cubic perovskite CsCaCl₃ in Pm3̄m, ion: Cl, by: vacancy; the learned potential PET-MAD (on structures that it relaxed and DFT didn't); Cl vacancy migration barrier from a machine-learned potential 0.43 eV; Cl vacancy migration barrier for 3D diffusion (machine-learning potential) 0.43 eV